According to DFT (r2SCAN), a defect pair of a Lu atom occupying a Hf lattice site and an O vacancy in monoclinic hafnium oxide [P2₁/c] (global-minimum configuration found for each charge state) (remark: not checked against measurements) has a relaxation volume ΔV_rel of the 0 charge state of 2.7 Å^3.